Simulation summary

| Crystal | Symmetry | Method | Energy of formation [eV per atom] |
|---|---|---|---|
| ScMgAuSn | Pmmm | DFT (r2SCAN) | -0.6 |
| GdAg₃P₂S₈ | C2/c | DFT (r2SCAN) | -0.7 |
| Ni₂Zn₁₃ | P1̄ | DFT (r2SCAN) | -0.1 |
| YAu₆In₂ | C2/m | DFT (r2SCAN) | -0.4 |
| CsCo2Se3 | Cmcm | r2SCAN+rVV10 | -0.6 |
| RbHg₂F | Cmcm | r2SCAN+rVV10 | -1.3 |
| Ca₁₀(O₂)(PO₄)₆ | P3̄ | DFT (r2SCAN) | -3.1 |
| Zn3GaRhO6 | R3m | DFT (r2SCAN) | -1.6 |
| Sr₃Ni₃Ga₈ | Immm | DFT (r2SCAN) | -0.4 |
| MnFe₂Pt₅ | Cmmm | DFT (r2SCAN) | -0.4 |
| Sc3Ru2Pd | P4/mmm | DFT (r2SCAN) | -0.8 |
| C₇H₇IN₂O | C2/c | r2SCAN+rVV10 | -0.1 |
| PtAu₂Sn₄ | C2/m | DFT (r2SCAN) | -0.2 |
| Ba2BiAlTe5 | Cmc21 | r2SCAN+rVV10 | -1.2 |
| Ca2Ni3RuAs4 | P-4m2 | DFT (r2SCAN) | -0.7 |
| Ac2(CN2)S2 | C2/m | DFT (r2SCAN) | -1.7 |
| SrGeO₃ | R3̄ | DFT (r2SCAN) | -2.4 |
| LaYRh₂ | Amm2 | DFT (r2SCAN) | -0.8 |
| Pt₆Ga₈Al | R3̄ | DFT (r2SCAN) | -0.7 |
| CsPCl₄ | C2/m | r2SCAN+rVV10 | -1.3 |
| hexagonal close-packed Eu | - | DFT (r2SCAN) | 0.0 |
| Sc3AgN | I4/mcm | DFT (r2SCAN) | -1.0 |
| CaLa₂ScSe₄ | P2/m | r2SCAN+rVV10 | -2.1 |
| CsPb(CO₃)₂ | C2/c | DFT (r2SCAN) | -1.5 |